Computed values

Task: estimate the PBEsol on HSE06 geometries result for the C_{O}–W_{Hf} complex in m-HfO2 (charge +1, spin 1/2, on the O site with 4 Hf at a mean 2.20 Å, about C1 symmetry, nucleus: W with 6 O at 1.89 to 2.25 Å and 1 C at 1.91 Å, part of the defect, 1.91 Å from the atom with the most spin) (remark: transition-metal guests' couplings missed their lab check; this charge is never the stable one; the isotropic part lacks core polarization).
Answer: axial ¹⁸³W hyperfine coupling b (A∥ = a + 2b) 3.21 MHz